First-principles data

Calculations on the anatase polymorph of TiO₂ with substitution of 1 Ti by P and 1 O by N in every 16 formula units (lowest-energy config. found, stress σ = 0, s.g. P1, ideal anatase axes a ≤ b) with DFT-LDA (remark: the same calculation in r2SCAN+rVV10 missed its lab check; the cell is polar, so this may be a frozen ferroelectric's response) yield a soft-mode frequency along a of 263 cm-1, a soft-mode frequency along b of 237 cm-1, a soft-mode frequency along c of 334 cm-1, a soft-mode share of the ionic permittivity along a of 0.12, a soft-mode share of the ionic permittivity along b of 0.14 and a soft-mode share of the ionic permittivity along c of 0.10.

With r2SCAN+rVV10, we obtain for the anatase polymorph of TiO₂ with 3 V and 1 Li incorporated substitutionally at Ti sites for every 16 formula units (lowest-energy config. found, stress σ = 0, s.g. P1, ideal anatase axes a ≤ b) (remark: this method missed its lab check; the cell is polar, so this may be a frozen ferroelectric's response) a soft-mode frequency along a of 71 cm-1, a soft-mode frequency along b of 63 cm-1, a soft-mode frequency along c of 346 cm-1, a soft-mode share of the ionic permittivity along a of 0.16, a soft-mode share of the ionic permittivity along b of 0.26 and a soft-mode share of the ionic permittivity along c of 0.18.

Calculations on an anatase cell of 16 TiO₂ units with 2 of its Ti sites occupied by W and 1 left vacant (lowest-energy config. found, stress σ = 0, s.g. C2, ideal anatase axes a ≤ b) with r2SCAN+rVV10 (remark: this method missed its lab check) yield a soft-mode frequency along a of 223 cm-1, a soft-mode frequency along b of 223 cm-1, a soft-mode frequency along c of 330 cm-1, a soft-mode share of the ionic permittivity along a of 0.09, a soft-mode share of the ionic permittivity along b of 0.09 and a soft-mode share of the ionic permittivity along c of 0.49.

With r2SCAN+rVV10, we obtain for perovskite BaTiO3 with 1 Ca for Ti and 1 O vacancy in 8 formula units (lowest arrangement found, stress-free, space group P1, pseudocubic axes a ≤ b ≤ c) (remark: this method missed its lab check; functionals give different space groups; the cell is polar, so this may be a frozen ferroelectric's response) a soft-mode frequency along a of 68 cm-1, a soft-mode share of the ionic permittivity along a of 0.52, a soft-mode share of the ionic permittivity along b of 0.24 and a soft-mode share of the ionic permittivity along c of 0.14.

With DFT (PBEsol), we obtain for perovskite (SrTiO₃)_8 containing 6 Sr-site Ca and 6 Ti-site Zr (single SQS, zero stress, space group P1, pseudocubic axes with a ≤ b ≤ c) (remark: the same calculation in r2SCAN+rVV10 missed its lab check; the perovskite cell's tilts and polarity may come from its cation order; the cell is polar, so this may be a frozen ferroelectric's response; omits the quantum motion that keeps real SrTiO3 non-polar) a soft-mode frequency along a of 62 cm-1, a soft-mode frequency along b of 191 cm-1, a soft-mode frequency along c of 181 cm-1, a soft-mode share of the ionic permittivity along a of 0.40, a soft-mode share of the ionic permittivity along b of 0.09 and a soft-mode share of the ionic permittivity along c of 0.08.

With DFT (PBEsol), we obtain for perovskite BaZrO₃ with 1 Ba substituting for Zr and 1 O vacancy per 8 formula units (lowest-energy configuration found, zero stress, space group P1, pseudocubic axes with a ≤ b ≤ c) (remark: the same calculation in r2SCAN+rVV10 missed its lab check; the cell is polar, so this may be a frozen ferroelectric's response) a soft-mode frequency along a of 222 cm-1, a soft-mode frequency along b of 169 cm-1, a soft-mode frequency along c of 49 cm-1, a soft-mode share of the ionic permittivity along a of 0.11, a soft-mode share of the ionic permittivity along b of 0.13 and a soft-mode share of the ionic permittivity along c of 0.10.

Calculations on the anatase polymorph of TiO₂ with 2 La and 1 W incorporated substitutionally at Ti sites for every 8 formula units (lowest-energy config. found, stress σ = 0, s.g. P1, ideal anatase axes a ≤ b) with r2SCAN+rVV10 (remark: this method missed its lab check; the anatase cell is probably only metastable; the anatase cell is partly reconstructed; another form of the cell is lower in this method) yield a soft-mode frequency along a of 498 cm-1, a soft-mode frequency along b of 173 cm-1, a soft-mode frequency along c of 373 cm-1, a soft-mode share of the ionic permittivity along a of 0.13 and a soft-mode share of the ionic permittivity along c of 0.08.

Calculations on perovskite-phase BaZrO₃ with 1 scandium and 1 niobium co-substituted for zirconium in every 8 formula units (lowest-energy configuration found, zero stress, space group C2/m, pseudocubic axes with a ≤ b ≤ c) with DFT-LDA (remark: the same calculation in r2SCAN+rVV10 missed its lab check) yield a soft-mode frequency along a of 115 cm-1, a soft-mode frequency along b of 106 cm-1, a soft-mode frequency along c of 106 cm-1, a soft-mode share of the ionic permittivity along a of 0.36, a soft-mode share of the ionic permittivity along b of 0.30 and a soft-mode share of the ionic permittivity along c of 0.30.

Calculations on perovskite SrZrO3 with 1 Zn for Sr in 8 formula units (stress-free, space group Pm, pseudocubic axes a ≤ b ≤ c) with DFT-LDA (remark: the same calculation in r2SCAN+rVV10 missed its lab check) yield a soft-mode frequency along a of 101 cm-1, a soft-mode frequency along b of 201 cm-1, a soft-mode frequency along c of 206 cm-1, a soft-mode share of the ionic permittivity along a of 0.11, a soft-mode share of the ionic permittivity along b of 0.12 and a soft-mode share of the ionic permittivity along c of 0.15.

Calculations on BaZrO₃ perovskite with 2 Gd on Ba sites and 1 barium vacancy per 8 f.u. (lowest-energy supercell configuration found, free of stress, orthorhombic Pmm2, pseudocubic cell edges a ≤ b ≤ c) with DFT-LDA (remark: the same calculation in r2SCAN+rVV10 missed its lab check) yield a soft-mode frequency along a of 240 cm-1, a soft-mode frequency along b of 203 cm-1, a soft-mode frequency along c of 142 cm-1, a soft-mode share of the ionic permittivity along a of 0.21, a soft-mode share of the ionic permittivity along b of 0.13 and a soft-mode share of the ionic permittivity along c of 0.11.

Calculations on a periodic anatase TiO₂/ZrO₂ (100) heterostructure (period of 2 and 2 cation planes, zero-stress cell, symmetry P2/c, ideal anatase frame) with DFT (PBEsol) (remark: the same calculation in r2SCAN+rVV10 missed its lab check) yield a soft-mode frequency along a of 245 cm-1, a soft-mode frequency along b of 191 cm-1, a soft-mode frequency along c of 191 cm-1, a soft-mode share of the ionic permittivity along a of 0.28, a soft-mode share of the ionic permittivity along b of 0.42 and a soft-mode share of the ionic permittivity along c of 0.36.

With r2SCAN+rVV10, we obtain for Cd-alloyed SrHfO₃ perovskite with 1 Cd on the Sr sublattice per 8 formula units (stress-free P4̄m2 crystal, a ≤ b ≤ c along the pseudocubic cell edges) (remark: this method missed its lab check) a soft-mode frequency along a of 55 cm-1, a soft-mode frequency along b of 55 cm-1, a soft-mode frequency along c of 55 cm-1, a soft-mode share of the ionic permittivity along a of 0.10, a soft-mode share of the ionic permittivity along b of 0.10 and a soft-mode share of the ionic permittivity along c of 0.41.

Calculations on a (110)-oriented SrTiO₃/SrSnO₃ perovskite superlattice (period of 1 + 1 cation layers, stress-free P21 structure, a ≤ b in pseudocubic notation) with DFT-LDA (remark: the same calculation in r2SCAN+rVV10 missed its lab check; omits the quantum motion that keeps real SrTiO3 non-polar) yield a soft-mode frequency along a of 101 cm-1, a soft-mode frequency along b of 101 cm-1, a soft-mode frequency along c of 148 cm-1, a soft-mode share of the ionic permittivity along a of 0.12, a soft-mode share of the ionic permittivity along b of 0.10 and a soft-mode share of the ionic permittivity along c of 0.23.

With r2SCAN+rVV10, we obtain for anatase TiO₂:Sc,Li (1 Sc replacing Ti, 1 interstitial Li, 16-formula-unit cell) (Pmm2 symmetry, lowest in energy of the configurations tested, relaxed at zero stress, axes as in ideal anatase (a ≤ b)) (remark: this method missed its lab check; the cell is polar, so this may be a frozen ferroelectric's response) a soft-mode frequency along a of 60 cm-1, a soft-mode frequency along b of 137 cm-1, a soft-mode frequency along c of 336 cm-1, a soft-mode share of the ionic permittivity along a of 0.18, a soft-mode share of the ionic permittivity along b of 0.14 and a soft-mode share of the ionic permittivity along c of 0.60.

Calculations on perovskite (BaTiO₃)_8 containing 6 Ba-site La and 6 Ti-site Al (one quasi-random cell, stress-free, space group Ama2, pseudocubic axes a ≤ b ≤ c) with r2SCAN+rVV10 (remark: this method missed its lab check) yield a soft-mode frequency along a of 168 cm-1, a soft-mode frequency along b of 172 cm-1, a soft-mode frequency along c of 172 cm-1, a soft-mode share of the ionic permittivity along a of 0.45, a soft-mode share of the ionic permittivity along b of 0.24 and a soft-mode share of the ionic permittivity along c of 0.24.

Calculations on (Sc, Li)-codoped rock-salt MgO (2 Sc and 2 Li replacing Mg, 16 formula units) (lowest-energy configuration found, zero stress, space group C2/m, pseudocubic axes with a ≤ b ≤ c) with DFT (PBEsol) (remark: the same calculation in r2SCAN+rVV10 missed its lab check) yield a soft-mode frequency along a of 347 cm-1, a soft-mode frequency along b of 364 cm-1, a soft-mode frequency along c of 364 cm-1, a soft-mode share of the ionic permittivity along a of 0.14, a soft-mode share of the ionic permittivity along b of 0.22 and a soft-mode share of the ionic permittivity along c of 0.22.

Calculations on Zr-alloyed PbTiO₃ perovskite with 4 Zr on the Ti sublattice per 8 formula units (disorder modeled by one SQS, zero external stress, Cc space group, a ≤ b ≤ c in pseudocubic notation) with DFT-LDA (remark: the same calculation in r2SCAN+rVV10 missed its lab check; the cell is polar, so this may be a frozen ferroelectric's response) yield a soft-mode frequency along a of 36 cm-1, a soft-mode frequency along b of 80 cm-1, a soft-mode frequency along c of 80 cm-1, a soft-mode share of the ionic permittivity along a of 0.13, a soft-mode share of the ionic permittivity along b of 0.21 and a soft-mode share of the ionic permittivity along c of 0.21.

Calculations on rocksalt MgO with 4 Al_Mg and 2 V_Mg per 16 f.u. (lowest-energy configuration found, zero stress, space group C2/m, pseudocubic axes with a ≤ b ≤ c) with DFT (PBEsol) (remark: the same calculation in r2SCAN+rVV10 missed its lab check) yield a soft-mode frequency along a of 137 cm-1, a soft-mode frequency along b of 284 cm-1, a soft-mode frequency along c of 250 cm-1, a soft-mode share of the ionic permittivity along a of 0.78, a soft-mode share of the ionic permittivity along b of 0.11 and a soft-mode share of the ionic permittivity along c of 0.13.

With DFT (PBEsol), we obtain for rock-salt MgO with 1 Ti on Mg sites and 1 Mg vacancy in a 16-formula-unit supercell (lowest-energy configuration found, zero stress, space group I4/mmm, pseudocubic axes with a ≤ b ≤ c) (remark: the same calculation in r2SCAN+rVV10 missed its lab check) a soft-mode frequency along a of 229 cm-1, a soft-mode frequency along b of 229 cm-1, a soft-mode frequency along c of 314 cm-1, a soft-mode share of the ionic permittivity along a of 0.25, a soft-mode share of the ionic permittivity along b of 0.25 and a soft-mode share of the ionic permittivity along c of 0.33.

Calculations on perovskite SrZrO3 with 1 Mg for Zr and 1 W for Zr in 8 formula units (lowest arrangement found, stress-free, space group P-1, pseudocubic axes a ≤ b ≤ c) with r2SCAN+rVV10 (remark: this method missed its lab check) yield a soft-mode frequency along a of 86 cm-1, a soft-mode frequency along b of 89 cm-1, a soft-mode frequency along c of 86 cm-1, a soft-mode share of the ionic permittivity along a of 0.21, a soft-mode share of the ionic permittivity along b of 0.19 and a soft-mode share of the ionic permittivity along c of 0.11.

With DFT (PBEsol), we obtain for perovskite CaTiO3 with 2 Bi for Ca and 2 Sc for Ti in 8 formula units (one quasi-random cell, stress-free, space group P1, pseudocubic axes a ≤ b ≤ c) (remark: the same calculation in r2SCAN+rVV10 missed its lab check; the perovskite cell's tilts and polarity may come from its cation order; the cell is polar, so this may be a frozen ferroelectric's response) a soft-mode frequency along a of 159 cm-1, a soft-mode frequency along b of 102 cm-1, a soft-mode frequency along c of 134 cm-1, a soft-mode share of the ionic permittivity along a of 0.12, a soft-mode share of the ionic permittivity along b of 0.14 and a soft-mode share of the ionic permittivity along c of 0.11.

Calculations on TiO₂:Zn,H (rutile, 1 Zn_Ti + 2 H_i in 16 f.u.) (lowest-energy configuration found, zero stress, space group P1̄, axes of the ideal rutile cell with a ≤ b) with DFT-LDA (remark: the same calculation in r2SCAN+rVV10 missed its lab check; the rutile cell can't hold a distortion that may lower it; functionals disagree on whether it's polar; undoped rutile TiO2 comes out much too soft) yield a soft-mode frequency along a of 179 cm-1, a soft-mode frequency along b of 141 cm-1, a soft-mode frequency along c of 71 cm-1, a soft-mode share of the ionic permittivity along a of 0.37, a soft-mode share of the ionic permittivity along b of 0.20 and a soft-mode share of the ionic permittivity along c of 0.19.

Calculations on a (110)-oriented SrTiO₃/SrHfO₃ perovskite superlattice (2/2 superlattice, fully relaxed, space group Pc, pseudocubic axes with a ≤ b) with DFT (PBEsol) (remark: the same calculation in r2SCAN+rVV10 missed its lab check; the cell is polar, so this may be a frozen ferroelectric's response; omits the quantum motion that keeps real SrTiO3 non-polar) yield a soft-mode frequency along a of 163 cm-1, a soft-mode frequency along b of 163 cm-1, a soft-mode frequency along c of 144 cm-1, a soft-mode share of the ionic permittivity along a of 0.10, a soft-mode share of the ionic permittivity along b of 0.10 and a soft-mode share of the ionic permittivity along c of 0.13.

With DFT-LDA, we obtain for perovskite SrZrO3 with 1 Bi for Sr and 1 K for Sr in 8 formula units (lowest arrangement found, stress-free, space group Pm, pseudocubic axes a ≤ b ≤ c) (remark: the same calculation in r2SCAN+rVV10 missed its lab check; functionals give different space groups; the cell is polar, so this may be a frozen ferroelectric's response) a soft-mode frequency along a of 42 cm-1, a soft-mode frequency along b of 55 cm-1, a soft-mode frequency along c of 61 cm-1, a soft-mode share of the ionic permittivity along a of 0.30, a soft-mode share of the ionic permittivity along b of 0.22 and a soft-mode share of the ionic permittivity along c of 0.14.